Formula  Case  Functional  Remark  Result
non-crystalline Ga-Zn oxide of metal composition Ga:Zn = 1:5  O atom (bonded to 4 Zn at 1.95 to 1.99 Å), defect-free, quenched sample 4  r2SCAN with semicore states  such values missed their lab check; a learned potential made the glass  ¹⁷O NMR quadrupolar coupling parameter C_Q 1.22 MHz
amorphous Ga-Zn oxide (Ga:Zn = 1:1)  O atom (bonded to 2 Ga and 2 Zn; to 2 Ga and 1 Zn without the defect; 2.68 Å from the defect) at an O vacancy holding two H (charge +2; as one H on metal and a hydroxyl; the missing O was bonded to 2 Ga and 1 Zn; nearest metals Zn at 1.7 Å, Ga at 1.8 Å, Ga at 3.0 Å, Ga at 3.1 Å and Ga at 3.6 Å)  r²SCAN  such values missed their lab check; a learned potential made the glass; includes a lasting rearrangement of the glass  ¹⁷O NMR quadrupolar coupling parameter C_Q 2.59 MHz; electric-field-gradient (EFG) asymmetry η 0.63
amorphous In-Ga-Zn oxide (In:Ga:Zn = 2:1:2)  O atom (bonded to 2 In and 2 Zn at 2.02 to 2.56 Å), defect-free, quenched sample 6  r2SCAN with semicore states  such values missed their lab check; a learned potential made the glass  ¹⁷O NMR quadrupolar coupling parameter C_Q 4.01 MHz
non-crystalline In-Zn oxide of metal composition In:Zn = 2:1  O atom (bonded to 2 In and 1 Zn; 3.87 Å from the defect) at interstitial H (charge -1; as H on metal; nearest metals In at 1.8 Å, In at 2.0 Å, Zn at 2.9 Å, Zn at 3.1 Å and In at 3.4 Å)  r²SCAN  such values missed their lab check; a learned potential made the glass; usually not the lowest form at this charge  ¹⁷O NMR quadrupolar coupling parameter C_Q 3.68 MHz; electric-field-gradient (EFG) asymmetry η 0.53